{"compound": "AgInSe2", "space_group": "Pna21", "system": "(010) surface, 12.8 Å film", "method": "TASK", "EA [eV]": 4.03}
{"compound": "Al₃Ga₂As₄Sb", "space_group": "Imm2, #44", "method": "GGA-PBEsol", "longitudinal wave velocity of the polycrystalline aggregate [km/s]": 5.129, "polycrystalline transverse sound velocity [km/s]": 2.917, "Debye temperature ΘD from the average sound velocity [K]": 335.0}
{"compound": "CsCl-type RuV", "system": "substitutional strontium impurity at the vanadium site (Sr_V), 1 in 16", "method": "MS-B86bl", "substitutional energy [eV]": 4.07}
{"compound": "Al₃Ga₃PAs₅", "space_group": "Pm, #6", "system": "neutral missing aluminum atom (V_Al) (site 3 of 3), 24-atom cell, from the pure elements", "method": "PBEsol+D3", "remark": "doubtful: it includes the strain energy of another functional's geometry", "energy of formation [eV]": 3.94}
{"compound": "CoNi3Al4", "space_group": "Pmmm", "system": "Li substituting for Ni (site 2 of 2), 1 in 12", "method": "HSE06 hybrid DFT", "spin polarisation near the Fermi level [%]": -4.99, "highest spin moment of any atom [μB]": 1.494}
{"compound": "Ba4TaRu3O12", "space_group": "R-3m", "system": "neutral O vacancy (next to 2 Ru), 40-atom cell, from the pure elements", "method": "GGA-PBEsol", "energy of formation [eV]": 3.56}
{"compound": "nickel metasilicate (NiSiO₃)", "space_group": "C2/c, #15", "system": "(0 0 1) facet, 9.7 Å film", "method": "GGA-PBEsol", "total magnetic moment per atom [Bohr magnetons per atom]": 0.40}
{"compound": "AgCuNi₂Co₂Al₂", "space_group": "Cmmm, #65", "method": "MACE-MPA-0 (machine-learned potential)", "volume [Å³/atom]": 12.4}
{"compound": "cadmium diarsenide (CdAs₂)", "space_group": "I4₁22, #98", "system": "substitutional nickel impurity at the cadmium site (Ni_Cd), 1 in 8", "method": "HSE06 hybrid DFT", "substitutional energy [eV]": 1.27}
{"compound": "SnIn₃", "space_group": "Pm-3m, #221", "system": "(1 1 1) facet, 8.1 Å film", "method": "HSE06 hybrid DFT", "remark": "doubtful: it includes the strain energy of another functional's geometry", "E_surf [J m⁻²]": 0.31}
{"compound": "Al₉MoWTi", "space_group": "Fmm2, #42", "system": "neutral missing aluminum atom (V_Al) (next to 8 Al, 1 Mo, 1 Ti and 2 W), 36-atom cell, from the pure elements", "method": "r²SCAN+SOC", "remark": "doubtful: it includes the strain energy of another functional's geometry", "energy of formation [eV]": 0.88}
{"compound": "BiCuTlCl₆", "space_group": "C2, #5", "system": "(1 0 0) facet, 3.5 Å film", "method": "GAM", "EA [eV]": 6.05}
{"compound": "FrBrCl₃", "space_group": "P1, #1", "system": "neutral missing chlorine atom (V_Cl) (site 1 of 6), 30-atom cell", "method": "TASK", "cell spin magnetic moment [μB]": 1.002, "highest spin moment of any atom [μB]": 0.443}
{"compound": "Pt₂FeW", "space_group": "P4/mmm, #123", "system": "(1 1 0) facet, 7.7 Å film", "method": "MACE-MPA-0 (machine-learned potential)", "E_surf [J m⁻²]": 2.27}
{"compound": "AlPd₂", "space_group": "Pnma, #62", "system": "(0 0 1) facet, 15.6 Å film", "method": "HSE03", "near-Fermi-level density of states (DOS, window half-width ≈ 0.2 eV) [states/eV per atom]": 0.325}
{"compound": "Ag₄Au₃Mg₂", "space_group": "C2/m, #12", "system": "neutral native magnesium interstitial (Mgᵢ), 36-atom cell", "method": "HSEsol", "near-Fermi-level density of states (DOS, window half-width ≈ 0.4 eV) [states/eV per atom]": 0.230}
{"compound": "Zn₃CdS₃Se", "space_group": "P3m1, #156", "system": "neutral oxygen interstitial (Oᵢ), 32-atom cell, from the pure elements", "method": "GGA-PBEsol", "energy of formation [eV]": -0.14}
{"compound": "CuRhCa₃", "space_group": "Pmmn, #59", "system": "(1 0 0) facet, 12.6 Å film", "method": "SOGGA", "vacuum work function [eV]": 2.97}
{"compound": "IrCu", "system": "(100) film, about 11 Å thick ({111} on the underlying cubic axes), with Pt for the outermost Cu", "method": "r2SCAN meta-GGA", "near-Fermi-level density of states (DOS, window half-width ≈ 0.2 eV) [states/eV per atom]": 1.095}
{"compound": "B1 neptunium monoselenide", "system": "(1 1 0) facet, 10.1 Å film", "method": "r2SCAN meta-GGA", "remark": "doubtful: the cell isn't fully relaxed", "E_surf [J m⁻²]": 0.68}
{"compound": "WNbTaSi₆", "space_group": "Fmm2, #42", "system": "neutral tantalum-on-silicon antisite (Ta_Si) (next to 1 Nb, 5 Si, 1 Ta and 3 W), 27-atom cell", "method": "r²SCAN+SOC", "near-Fermi-level density of states (DOS, window half-width ≈ 0.4 eV) [states/eV per atom]": 0.291}
{"compound": "Pd₃RhAs₈", "space_group": "R-3, #148", "method": "r²SCAN-L", "near-Fermi-level density of states (DOS, window half-width ≈ 0.4 eV) [states/eV per atom]": 0.342}
{"compound": "C54 titanium disilicide", "system": "substitutional ruthenium impurity at the silicon site (Ru_Si), 1 in 24", "method": "r2SCAN meta-GGA", "substitutional energy [eV]": 1.14}
{"compound": "AgCuNiSn", "space_group": "R-3m", "method": "r2SCAN meta-GGA", "near-Fermi-level density of states (DOS, window half-width ≈ 0.2 eV) [states/eV per atom]": 0.406}
{"compound": "Ti₄HfC₂N₃", "space_group": "R3m, #160", "system": "substitutional phosphorus impurity at the carbon site (P_C) (next to 6 Ti), 1 in 8", "method": "GGA-PBEsol", "substitutional energy [eV]": 1.41}
{"compound": "Mo₅W₂C₇", "space_group": "P-6m2, #187", "system": "substitutional tantalum impurity at the molybdenum site (Ta_Mo) (site 1 of 3), 20% Ta", "method": "GGA-PBEsol", "near-Fermi-level density of states (DOS, window half-width ≈ 0.4 eV) [states/eV per atom]": 0.279}
{"compound": "Au₄Nb", "space_group": "R-3m, #166", "system": "(0001) facet, 11.9 Å film", "method": "BEEF-vdW", "near-Fermi-level density of states (DOS, window half-width ≈ 0.2 eV) [states/eV per atom]": 0.505}
{"compound": "Ga₃Ba", "system": "(10-11) thin film, about 7 Å thick, with Sn for the outermost Ga", "method": "GGA-PBEsol", "mean nearest-neighbour distance [Å]": 2.880, "height difference Δz between the highest and lowest atoms [Å]": 6.410, "dNN between a substituted site and the rest of the film [Å]": 2.819}
{"compound": "MgCaF₄", "system": "(001) thin film, about 8 Å thick (on the ordered crystal's own axes)", "method": "HSE06 hybrid DFT", "EA [eV]": 1.03}
{"compound": "Yb3Co", "space_group": "Pnma", "system": "(100) surface, 10.7 Å film", "method": "r2SCAN meta-GGA", "mean nearest-neighbour distance [Å]": 2.742, "film thickness measured between the outermost atomic centers [Å]": 9.896, "smallest interatomic separation [Å]": 2.599}
{"compound": "Fe₂NbTi₃", "space_group": "P4/mmm, #123", "system": "(1 1 0) facet, 4.1 Å film", "method": "DFT-LDA", "vacuum work function [eV]": 3.84}
{"compound": "IrMg₂Ca", "space_group": "Cmcm, #63", "system": "(1 1 0) facet, 11.7 Å film", "method": "HSE06 hybrid DFT", "remark": "doubtful", "near-Fermi-level density of states (DOS, window half-width ≈ 0.2 eV) [states/eV per atom]": 0.447}